First-principles data

compound; symmetry; method; theoretical lowest direct bandgap [eV]; observed
calcium magnesium iron hydride (CaMgFeH₆); F4̄3m; GW (G0W0@PBE); 2.662; -
InGa3P3As; P3m1; DFT-LDA; 0.602; -
A-type yttria; P3̄m1; GW (G0W0@PBE); 5.800; Y2O3 (Ia-3): band gap 5.6 eV (approximate)
LuAgPF; R3m; GGA-PBEsol; 0.638; -